DFT results

BiRhBr6, neutral Bi vacancy in a sheet, 32-atom cell | HSE03 | electron affinity (EA): 6.69 eV
Pb5SnS4Se2 (10-10) (P-3m1), 3.6 Å film | SOGGA | ionization potential: 4.18 eV
K2NaNbSe4, slab model of the (100) surface, about 12 Å thick (on the ordered crystal's own axes), with S for the outermost Se | GGA-PBEsol | electron affinity (EA): 3.79 eV
Mg2PtAl (P63/mmc), (0001) surface, 12.9 Å film | HSE12 (remark: doubtful: it includes the strain energy of another functional's geometry) | surface energy γ: 0.86 J m-2
Ba3Pt7Pd2 (C2/m) | r2SCAN+SOC | D(E) averaged from about 0.4 eV below to about 0.4 eV above EF: 0.512 states/eV per atom
YPd6Zn5, slab model of the (010) surface, about 12 Å thick ({110} on the underlying tetragonal axes), with Ni for the outermost Pd | r²SCAN | D(E) averaged from about 0.2 eV below to about 0.2 eV above EF: 0.455 states/eV per atom
SrCa5Zn4 (P4/mmm) | BEEF-vdW | calculated band gap: 0.00 eV
Sc4ZrPd5 (P4/mmm) | OFR2 (remark: doubtful: it includes the strain energy of another functional's geometry) | ΔHf: -0.81 eV/atom
Nb5Mn (P4/mmm) | HSE | D(E) averaged from about 0.4 eV below to about 0.4 eV above EF: 0.798 states/eV per atom
Hf3Ru4Fe (P4/mmm), neutral Ru-on-Hf antisite (8-fold site), 32-atom cell, from the pure elements | r²SCAN | E_f: 3.30 eV
Sb4STe5 (C2/m), sheet, 1 layer | N12-SX | electron affinity (EA): 3.91 eV
CoPdAu2Sn4 (010) (C2/m), 10.3 Å film | r²SCAN | D(E) averaged from about 0.2 eV below to about 0.2 eV above EF: 0.595 states/eV per atom